Simulation summary

HfSnSi2O8 in Cm | MACE-MPA-0 (machine-learned potential) | volume per atom 11 A^3/atom
Ti5AlSiC3 in R3m | MS2 | density of states within about 0.4 eV of the Fermi energy 0.315 states/eV per atom
intermetallic Al3Ag in Pm-3m, (111) surface plane, 18.8 Å slab | PET-MAD-S 1.6 (machine-learned potential) | surface energy σ 0.9 J m⁻²
intermetallic FeAl in Pm-3m, (110) surface plane, 10.1 Å slab | DFT (PBEsol) | nearest-neighbor distance averaged over all atoms 2.447 Å | slab thickness between the outermost nuclei 8.613 Å | separation of the closest pair of atoms 2.383 Å
MoN in P63/mmc, (10-10) surface, 9.8 Å film | DFT (PBEsol) | WF 4.8 eV; vs measured: MoN (phase not stated): work function 5.33 eV (capacitor top electrode material)
WSSe in P3m1, antimony-for-selenium substitution (site 2 of 4), substituted fraction x = 1/12 | r²SCAN+D3(BJ) (remark: doubtful: it includes the strain energy of another functional's geometry) | substitutional energy 2.5 eV
Ge2SiC in R3m, (11-20) surface, 8.8 Å film | DFT (PBEsol) | WF 4.5 eV
ZrMoTe8 in P422, (100) surface, 6.5 Å film | PET-OMAD-S (machine-learned potential) | surface energy σ 0.2 J m⁻²
TiHfCN in P4/mmm, (110) surface, 4.4 Å film | DFT (PBEsol) | WF 2.8 eV
C, substitutional boron impurity in a sheet, substituted fraction x = 1/32 | RPBE (remark: doubtful: it includes the strain energy of another functional's geometry) | substitutional energy 1.2 eV
Ru2Co3Si5 in P4/mmm, (110) surface, 6.1 Å film | r2SCAN meta-GGA (remark: doubtful) | density of states within about 0.2 eV of the Fermi energy 0.410 states/eV per atom
ordered Sn0.25Si0.75 in R3m, (11-20) surface plane, slab thickness 8.1 Å, H-passivated | HSE06@PBE | conduction band minimum below the vacuum level 3.3 eV